Computed values

HfSe3 (P2_1/m, monoclinic)
functional: TASK
median energy of the optical transitions: 5.202 eV